Q: What does SevenNet-0 (machine-learned potential) give for VMo₈ (space group #139)?
A: The incompressibility is 245 GPa.

Task: estimate the DFT-PBEsol result for Ba₄GeBr₄ (space group #12).
Answer: incompressibility 16 GPa

Task: estimate the PET-OMat-S+D3(BJ) (machine-learned potential) result for BaPdSeS (space group #11).
Answer: incompressibility 42 GPa

Task: estimate the MACE-MPA-0 (machine-learned potential) result for La₄AgAl (space group #123).
Answer: incompressibility 35 GPa